Calculated properties

CdZnSnO4 [Pmma] / PW91 (remark: doubtful: it includes the strain energy of another functional's geometry) / E_f -1.4 eV per atom
SnBiSbTe4 [R3m] / DFT (r2SCAN) (remark: doubtful: it includes the strain energy of another functional's geometry) / E_f -0.2 eV per atom
ZrTiSnSe6 [Cm] / PBE+D3(BJ) / E_f -0.9 eV per atom
InGa4As5 [Imm2] / DFT-LDA / E_f -0.3 eV per atom